Computed values

* AgSe (F-43m): r²SCAN net spin moment 0.0 μB/atom
* Nb2O3F3 (R-3m): r²SCAN net spin moment 0.0 μB/atom